DFT results

DFT (r2SCAN) predicts that Sr2UZnO6 in No. 225 (remark: without LO-TO splitting) has a top zone-centre optical mode of 793 cm⁻¹. hybrid DFT (HSE06) gives Cs3ScF6 in No. 225 a heat of formation of -3.4 eV/atom. DFT (PBEsol) predicts that MgBe2Zn2S5 in No. 160 (R3m atomic arrangement with 30% mixed pairs) has a mean atomic volume of 18 Å³/atom. DFT (r2SCAN) predicts that Hf3Ni3Ge2Si in No. 189 (+3.6% equibiaxial strain in (10-10)) has a mean atomic volume of 15 Å³/atom. PBEsol+DMFT predicts that V2PdAuS4 in No. 162 has a largest long-lived d-shell local moment in the paramagnetic state of 0.243 μ_B, a largest instantaneous d-shell magnetic moment of 1.813 μ_B and a m*/m_band of 1.272. OFR2 predicts that AgIn5 in No. 123 has a calculated energy gap of 0.0 eV. MACE-MPA-0 (machine-learned potential) gives GdNiGa4Ge2 in No. 166 a Voigt–Reuss–Hill shear modulus of 28.98 GPa, a Hill-averaged Young's modulus of 76.19 GPa, an elastic stiffness c11 of 116.4 GPa, an elastic stiffness c12 of 45.06 GPa, an elastic stiffness c13 of 46.00 GPa and an elastic stiffness c33 of 108.5 GPa. MACE-MPA-0 (machine-learned potential) predicts that MgAl2O4 spinel in No. 227 (uniaxially strained by +1.5% along [111], zero transverse strain) has a strain energy per atom of 2.488 meV atom⁻¹ and a uniaxial normal stress (compression negative) of 5.416 GPa. DFT (PBEsol) predicts that tetragonal YSi2 has a near-Fermi-level density of states (DOS, window half-width ≈ 0.2 eV) of 0.409 states/eV per atom. DFT (PBEsol) predicts that BeZnSeTe in No. 25 (-3% equibiaxial strain in (010)) (remark: without LO-TO splitting) has a top zone-centre optical mode of 503 cm⁻¹. DFT (PBEsol) gives Cu2HgSiSSe3 in No. 8 a mean atomic volume of 21 Å³/atom. DFT (r2SCAN) predicts that Sr3SnGe5P6 in No. 8 has a ⟨d_NN⟩ (Sr site, 6-fold coordination) of 3.049 Å. DFT (PBEsol) predicts that V2PdCuS4 in No. 149 has a near-Fermi-level density of states (DOS, window half-width ≈ 0.4 eV) of 0.452 states/eV per atom. DFT (PBEsol) predicts that MnRhCoAl in No. 216 has a magnetization M of 1.0 μB/atom. PBEsol+DMFT predicts that CoSbTe in No. 31 has a calculated energy gap of 0.0 eV. LDA+U predicts that AgZnAlSe3 in No. 9 (remark: doubtful: it includes the strain energy of another functional's geometry) has an E_rel (reference: Cm ordering, 71% unlike pairs) of -0.498 meV atom⁻¹. mBEEF predicts that BeHg2SSe2 in No. 36 has a calculated direct band gap of 0.811 eV. r2SCAN+D3(BJ) predicts that C6H14N4O4S2 in No. 2 has a heat of formation of -0.4 eV/atom. PBEsol+SOC predicts that CoCu6 in No. 148 has a magnetization M of 0.2 μB/atom. DFT (PBEsol) predicts that Eu2Rh2Al8SiGe3 in No. 107 (at 4 GPa) (remark: doubtful) has a spin polarization near the Fermi level of 62.99 %. r2SCAN+D3(BJ) predicts that In3GaSe4 in R3m has a hole effective mass m_h* harmonically averaged over directions of 0.234 m_e. DFT (LDA) gives Mo2VSi2 in No. 127 a near-Fermi-level density of states (DOS, window half-width ≈ 0.2 eV) of 0.846 states/eV per atom. MACE-MPA-0 (machine-learned potential) gives Co3Zn2 in P4/mmm a lowest ω_opt(Γ) (< 0 if imaginary) of 61.82 cm⁻¹. DFT (LDA) gives BeZrIrAl in No. 131 (remark: doubtful: it includes the strain energy of another functional's geometry) a ΔE vs. F-43m order of 133.7 meV atom⁻¹.